Formula, Functional, Remark, Result
Be(0001) deposited on Y-terminated YB2(0001) (aluminium diboride structure), r²SCAN+rVV10, -, work of interfacial separation per unit area 3.16 J/m2; work of adhesion (capped at twice the metal surface energy) 3.16 J/m2; separation between the metal and substrate slabs 2.57 angstrom
P-4m2 InGaP2(112) [zincblende (110)] on Pbam Ca2SnO4(010), r²SCAN+rVV10, -, interface separation energy 1.64 J/m2; shortest nearest-neighbor distance across the interface 1.89 angstrom; interfacial dipole energy -0.08 eV
cubic LaB6(111) deposited on cubic ZnGa2O4(111), r²SCAN+rVV10, this method failed a lab check: work of separation, interface separation energy 1.97 J/m2
tetragonal InGaAs2(112) [zincblende (110)] deposited on monoclinic Pb2O3(10-1), r²SCAN+rVV10, -, interface separation energy 1.49 J/m2; shortest nearest-neighbor distance across the interface 1.81 angstrom; interfacial dipole energy -0.03 eV
Nb(110) deposited on TiSi2(111) (C54 structure), r²SCAN+rVV10, this method failed its lab check, work of interfacial separation per unit area 3.76 J/m2; work of adhesion (capped at twice the metal surface energy) 3.76 J/m2; contact angle 59 °
F-43m AlSb(110) on I4/m Ba2CaWO6(112), r²SCAN+rVV10, -, interface separation energy 1.17 J/m2; shortest nearest-neighbor distance across the interface 1.75 angstrom; interfacial dipole energy 1.24 eV
P6422 TaSi2(0001) on Fd-3m ZrMo2(111), r²SCAN+rVV10, -, interface separation energy 5.10 J/m2; shortest nearest-neighbor distance across the interface 2.54 angstrom; contact potential difference Φ(TaSi2) − Φ(ZrMo2) -0.57 eV
Fm-3m CaF2(110) on C2/m SrBi2O4(100), r²SCAN+rVV10, -, interface separation energy 0.34 J/m2; shortest nearest-neighbor distance across the interface 2.56 angstrom; interfacial dipole energy 0.24 eV
cubic Ag2O(110) deposited on cubic ThNiSn(110), r²SCAN+rVV10, -, interface separation energy 4.65 J/m2; shortest nearest-neighbor distance across the interface 1.97 angstrom; interfacial dipole energy 0.17 eV
cubic Ni(110) deposited on tetragonal CuGaTe2(110), r²SCAN+rVV10, this method failed a lab check: work of separation, interface separation energy 2.45 J/m2
tetragonal Mn2Au(001) deposited on cubic Mg3P2(110), r²SCAN+rVV10, this method failed a lab check: work of separation, interface separation energy 1.71 J/m2
Im-3m Cs(110) on Fd-3m ZnGa2O4(110), r²SCAN+rVV10, this method failed a lab check: work of separation, interface separation energy 1.12 J/m2